First-principles data

PbGe7 (P-43m), (100) surface / r2SCAN / surface formation energy: 0.82 J/m2